Calculated properties

Q: What does r2SCAN give for Sr<sub>2</sub>Pd<sub>5</sub>Zn<sub>5</sub> (Pmmm)?
A: The bulk modulus B<sub>0</sub> is 94 GPa.

Q: What does r2SCAN give for VPd<sub>5</sub>P (P4/mmm)?
A: The worst-axis ρ<sub>0λ</sub> is 23.5 ×10⁻¹⁶ Ω m² and the spin polarization P of the electric current is -5 %.